Computed values

crystal; symmetry; functional; calculated band-gap energy [eV]
lithium hexafluorophosphate; R-3; DD-r²SCANH; 15.85
BaPb(CO3)2; Pm; DD-RSH-CAM with spin-orbit coupling; 6.25
K2BrCl; I41/amd; HSEsol; 5.86
Mn3Al2Si4; C2; r²SCAN; 0.00